First-principles data

We ran B3LYP-D4/C-PCM with 12 explicit outer waters on [Nb(O₂)₃(H₂O)]- in aqueous media (roughly capped octahedral, singlet, ligand bound by 6 O; ligand, in any protonation state: peroxide) and found that its mean niobium–ligand oxygen bond length is 1.986 Å, its mean Nb–O(H2O) bond length is 2.157 Å, its number of solute–H···OH₂ hydrogen bonds to the outer waters is 2 and its number of HOH···solute hydrogen bonds from the outer waters is 7. We ran B3LYP-D4/C-PCM with 12 explicit outer waters on [NbO(O₂)₂(H₂O)₂]- in aqueous media (roughly pentagonal bipyramidal, singlet, ligand bound by 4 O; ligand, in any protonation state: peroxide) and found that its mean niobium–ligand oxygen bond length is 2.018 Å, its mean distance from niobium to its oxo oxygen atoms is 1.771 Å, its mean Nb–O(H2O) bond length is 2.275 Å, its number of solute–H···OH₂ hydrogen bonds to the outer waters is 4 and its number of HOH···solute hydrogen bonds from the outer waters is 7.